With r2SCAN+D3(BJ), we obtain for YSc₂ (P-3m1) a near-Fermi-level density of states (DOS, window half-width ≈ 0.4 eV) of 1.628 states/eV per atom. With r2SCAN-L, we obtain for Na substituting for In in zinc-blende InP (F-43m) (1 in 16) (remark: doubtful: the moment doesn't fit the electron count, so bands are partly filled on this k-mesh) a total spin magnetic moment of the cell of 0.889 μ_B and a largest single-site spin moment (m_max) of 0.074 μ_B.